Computed values

| formula | space group | functional | result |
|---|---|---|---|
| YSeF (yttrium fluoroselenide) | R-3m | r2SCAN | distance between the nearest yttrium and fluorine atoms 2.36 Å; distance between the nearest yttrium and selenium atoms 2.83 Å |
| BaIn4Pt3 | R-3m | r2SCAN | distance between the nearest platinum and indium atoms 2.70 Å; distance between the nearest barium and platinum atoms 3.36 Å |